Formula & System & Method & Remark & Internal C-H bond length of the adsorbate [angstrom] & Internal C-Si bond length of the adsorbate [angstrom] & Longest Si-H bond length in the adsorbate [angstrom] \\
\hline
SiH3CH3 adsorbed on Si-terminated NbSi2(10-12) precovered with 7.8 CH3 per nm² & 1.53 nm² cell & rev-vdW-DF2 & the surface itself rearranges; may include a further rebuilding of the surface & 1.10 & 1.88 & 1.50 \\